Simulation summary

With r2SCAN+rVV10, we obtain for SnP2S6 (R3) a vibrational free energy (50 K) of 50 meV/atom, a vibrational free energy (100 K) of 47 meV/atom, a vibrational free energy (200 K) of 33 meV/atom, a vibrational free energy (298 K) of 10 meV/atom, a vibrational free energy (600 K) of -100 meV/atom and a vibrational free energy (1000 K) of -303 meV/atom. Calculations on HfVP (Pnma) with r2SCAN meta-GGA yield a vibrational free energy (50 K) of 46 meV/atom, a vibrational free energy (100 K) of 44 meV/atom, a vibrational free energy (200 K) of 32 meV/atom, a vibrational free energy (298 K) of 11 meV/atom, a vibrational free energy (600 K) of -95 meV/atom and a vibrational free energy (1000 K) of -293 meV/atom. Calculations on C2H3O3PPb (R-3) with r2SCAN+rVV10 yield a vibrational free energy (50 K) of 154 meV/atom, a vibrational free energy (100 K) of 151 meV/atom, a vibrational free energy (200 K) of 141 meV/atom, a vibrational free energy (298 K) of 126 meV/atom, a vibrational free energy (600 K) of 52 meV/atom and a vibrational free energy (1000 K) of -89 meV/atom. Calculations on CuAu-ordered CuAlS2 with r2SCAN meta-GGA yield a vibrational free energy (50 K) of 46 meV/atom, a vibrational free energy (100 K) of 44 meV/atom, a vibrational free energy (200 K) of 30 meV/atom, a vibrational free energy (298 K) of 7 meV/atom, a vibrational free energy (600 K) of -103 meV/atom and a vibrational free energy (1000 K) of -308 meV/atom. Calculations on Mg5ZnO6 (C2/m) with r2SCAN meta-GGA yield a vibrational free energy (50 K) of 70 meV/atom, a vibrational free energy (100 K) of 70 meV/atom, a vibrational free energy (200 K) of 65 meV/atom, a vibrational free energy (298 K) of 53 meV/atom, a vibrational free energy (600 K) of -19 meV/atom and a vibrational free energy (1000 K) of -170 meV/atom. With r2SCAN meta-GGA, we obtain for BaCuO2 (Cmcm) a vibrational free energy (50 K) of 46 meV/atom, a vibrational free energy (100 K) of 43 meV/atom, a vibrational free energy (200 K) of 28 meV/atom, a vibrational free energy (298 K) of 4 meV/atom, a vibrational free energy (600 K) of -110 meV/atom and a vibrational free energy (1000 K) of -318 meV/atom. Calculations on RbLuS2 (R-3m) with r2SCAN+rVV10 yield a vibrational free energy (50 K) of 30 meV/atom, a vibrational free energy (100 K) of 25 meV/atom, a vibrational free energy (200 K) of 4 meV/atom, a vibrational free energy (298 K) of -27 meV/atom, a vibrational free energy (600 K) of -167 meV/atom and a vibrational free energy (1000 K) of -412 meV/atom. With r2SCAN meta-GGA, we obtain for half-Heusler HoPdBi a vibrational free energy (50 K) of 19 meV/atom, a vibrational free energy (100 K) of 12 meV/atom, a vibrational free energy (200 K) of -16 meV/atom, a vibrational free energy (298 K) of -55 meV/atom, a vibrational free energy (600 K) of -221 meV/atom and a vibrational free energy (1000 K) of -500 meV/atom. With r2SCAN+rVV10, we obtain for CeSe2S (P2_1/m) a vibrational free energy (50 K) of 27 meV/atom, a vibrational free energy (100 K) of 22 meV/atom, a vibrational free energy (200 K) of -2 meV/atom, a vibrational free energy (298 K) of -36 meV/atom, a vibrational free energy (600 K) of -184 meV/atom and a vibrational free energy (1000 K) of -439 meV/atom. Calculations on Ba2ZnSc(BO3)3 (P-1) with r2SCAN meta-GGA yield a vibrational free energy (50 K) of 88 meV/atom, a vibrational free energy (100 K) of 87 meV/atom, a vibrational free energy (200 K) of 77 meV/atom, a vibrational free energy (298 K) of 61 meV/atom, a vibrational free energy (600 K) of -21 meV/atom and a vibrational free energy (1000 K) of -181 meV/atom. With r2SCAN+U, we obtain for MgMn2SnO6 (R3) a vibrational free energy (50 K) of 68 meV/atom, a vibrational free energy (100 K) of 67 meV/atom, a vibrational free energy (200 K) of 61 meV/atom, a vibrational free energy (298 K) of 47 meV/atom, a vibrational free energy (600 K) of -32 meV/atom and a vibrational free energy (1000 K) of -191 meV/atom. Calculations on K6O2IBr (P4/mmm) with r2SCAN+rVV10 yield a vibrational free energy (50 K) of 23 meV/atom, a vibrational free energy (100 K) of 16 meV/atom, a vibrational free energy (200 K) of -12 meV/atom, a vibrational free energy (298 K) of -51 meV/atom, a vibrational free energy (600 K) of -213 meV/atom and a vibrational free energy (1000 K) of -489 meV/atom.